DFT results

At the LAK on r2SCAN geometries level, an O atom (bonded to 2 In and 1 Zn; 3.76 Å from the defect) at an O vacancy (charge +2; the missing O was bonded to 1 In, 1 Ga and 1 Zn; nearest metals Zn at 1.7 Å, In at 2.3 Å, Ga at 2.3 Å, Ga at 3.3 Å and Zn at 3.5 Å) in amorphous InGaZnO4 of low density (4.75 g/cm³) (remark: such values missed their lab check; a learned potential made the glass) shows a NQCC C_Q for ¹⁷O of 5.13 MHz.